compound, system, method, remark, "I_IR per cell (in-plane, x + y) [km/mol]"
"SiO₂(101) (α-cristobalite, 4.9 single silanols/nm²)", "band of the bend of OH bonded to Si (mixed with the Si-O stretch of OH bonded to Si; motion of the slab's own bonds; the 3rd highest in wavenumber of 3 such; one mode per cell) at the reacting site after the step O-H* + Mo(NtBu)2(NMe2)2 → O-Mo(NtBu)2(NMe2)* + HNMe2, lateral cell size 1.6 nm²", PBEsol, "not checked against measurements; the product may have lower forms; rough, from few k-points", 33